With DFT (r2SCAN), we obtain for an As dangling bond (backed by two Ga and one As) near the interface of Al2O3 on As-terminated GaAs(001) (1.6 Å into the GaAs from interface 2, the lower As-terminated (001) face of GaAs against Al2O3, total charge 0, reaction: As-H → H in one of that atom's back bonds) (remark: one path at one site in one model; the bonds that change differ from those named; the reactants have a lower arrangement; not checked against measurements) an energy of the initial state relative to the neutral passivated site alone of 0.29 eV.